Simulation summary

Task: estimate the r2SCAN+U result for Li4Cr5Ti3O16 (Cm).
Answer: max. atomic moment 2.47 μ_B, magnetic polarization J 0.59 T and E(lowest non-FM order) − E(FM) 1 meV per magnetic atom

Task: estimate the r2SCAN, against HSE06's band edges result for Fe on B's site in MgB9N (R-3m).
Answer: donor ionisation energy (EC − ED) 1.20 eV, acceptor ionization energy 1.87 eV, ionisation energy of the defect's deepest level with respect to the closer band edge 1.17 eV and defect emission peak energy 0.81 eV

Task: estimate the r²SCAN result for the (314̄2) surface of grattarolaite (Fe₃O₃(PO₄)) (R3m) (remark: may be polar).
Answer: surface formation energy 1.2 J/m2

Q: What does r2SCAN+rVV10 give for Ca₃Al₂O₆(101̄1) surface (R3) (remark: may be polar)?
A: The surface formation energy is 1.6 J/m2.